{"formula": "IrAgS2", "sg": "R3m, rhombohedral", "xc": "r2SCAN", "harmonic mean of the directional hole effective masses [mₑ]": 0.893}
{"formula": "NbMoPtAl5", "sg": "Pmm2", "xc": "vdW-DF", "remark": "doubtful: it includes the strain energy of another functional's geometry", "heat of formation [eV per atom]": -0.5}
{"formula": "In2ScS4", "sg": "Imma, orthorhombic", "xc": "PET-MAD-S 1.6 (machine-learned potential)", "V/N [Å³/atom]": 24}
{"formula": "Ca2La4Sn2CN", "sg": "I4/mmm", "xc": "HSE06", "heat of formation [eV per atom]": -0.8}
{"formula": "ZrRuTe", "sg": "F-43m", "case": "+0.8% uniaxial strain along [111]", "xc": "N12", "V/N [Å³/atom]": 20}
{"formula": "Ca3AlO", "sg": "Pm-3m", "case": "+1% uniaxial strain along [110], other dimensions held", "xc": "MACE-MPA-0 (machine-learned potential)", "E_strained − E_unstrained [meV per atom]": 0.719, "σ (uniaxial, tension positive) [GPa]": 0.999}
{"formula": "LuLaO3", "sg": "Pnma, orthorhombic", "xc": "HSEsol", "V/N [Å³/atom]": 14}
{"formula": "NbMg2O3", "sg": "C2/m, monoclinic", "xc": "HSE06", "V/N [Å³/atom]": 10}
{"formula": "Pb3La4GeO4", "sg": "I4mm, tetragonal", "xc": "r2SCAN", "remark": "doubtful", "density of states within about 0.4 eV of the Fermi energy [states/eV per atom]": 0.307}
{"formula": "HfPt2S3Se3", "sg": "P3m1", "xc": "r2SCAN+rVV10", "theoretical direct band gap [eV]": 1.074}
{"formula": "Bi2Ca2RbCs", "sg": "P4mm, tetragonal", "xc": "WC", "electron effective mass [mₑ]": 0.15}
{"formula": "NbTiLa2Ge2", "sg": "P-4m2, tetragonal", "case": "+1% biaxial strain parallel to (001)", "xc": "AM05", "density of states within about 0.2 eV of the Fermi energy [states/eV per atom]": 1.075, "E_strained − E_unstrained [meV per atom]": 1.871, "average in-plane normal stress (+ tensile, − compressive) [GPa]": 1.073}
{"formula": "NiCaBa", "sg": "P21/m, monoclinic", "case": "uniaxially strained by +2% along [100], zero transverse strain", "xc": "SevenNet-0 (machine-learned potential)", "remark": "doubtful: it relaxed to a cell whose proportions differ from the given one's by over 8%", "lowest optical phonon frequency at Γ (imaginary shown as negative) [cm^-1]": -80.96}
{"formula": "Zn2Hg2MgTe5", "sg": "R3m, rhombohedral", "xc": "LDA", "electron effective mass [mₑ]": 0.05}
{"formula": "ZrPd2In", "sg": "P63/mmc", "xc": "r2SCAN", "heat of formation [eV per atom]": -0.7}
{"formula": "AgNiSn", "sg": "P42/mmc", "xc": "PET-OMat-S (machine-learned potential)", "C44 [GPa]": 36.32, "Poisson's ratio (Voigt–Reuss–Hill average)": 0.336, "longitudinal sound velocity vl (polycrystalline) [km s⁻¹]": 4.104, "speed of sound (shear waves, polycrystal) [km s⁻¹]": 2.042, "Debye temperature ΘD from the average sound velocity [K]": 257.2}